Computed values

r2SCAN predicts that boundary diffusion of Al in hcp Ru along the (11-24)[1-100] symmetric tilt boundary (remark: this method missed its lab check) has an Al_Ru–V_Ru pair migration barrier along [1-100] of 1.64 eV, an Al_Ru–V_Ru pair migration barrier along [22-4-3] of 1.65 eV, a barrier to aluminum migration by an interstitial or interstitialcy mechanism along [1-100] of 2.33 eV and a barrier to aluminum migration by an interstitial or interstitialcy mechanism along [22-4-3] of 1.97 eV.